Simulation summary

- InGaZnO4 quenched into the amorphous state at 3 K ps⁻¹, O atom (neighbours Ga at 1.80 Å (which has 4 O), Zn at 1.94 Å (4 O), Zn at 1.95 Å (4 O)), defect-free quenched configuration #1, spectral broadening 1 eV, measured ZnO peak used as the energy calibration standard: r2SCAN with a full core hole (remark: not checked against measurements; a learned potential made the glass) cross section at the 1st of 3 maxima in the O K-edge NEXAFS spectrum 0.89 Mb, X-ray absorption cross-section σ at the 2nd of 3 O K-edge peaks 1.04 Mb, O K-edge XANES peak cross-section (peak 3 of 3) 0.39 Mb
- dried amorphous SiO2, with strained, exposed Si and 1.4 free OH per nm², C atom (in C4H10Al; bonded to 2 H, C and Al; one of 2 alike) of reacted AlEt3 (split into C4H10Al (on O) and C2H5 (on Si)), coverage 0.69 per nm²: r2SCAN+rVV10 (remark: one small patch, and a learned potential made the glass; the surface is metastable, as it has a lower form; other products may be lower) d_C-H 1.10 Å, C-C bond distance 1.54 Å, d_C-Al 1.95 Å, vertical position with respect to the top non-H surface atom prior to adsorption 0.5 Å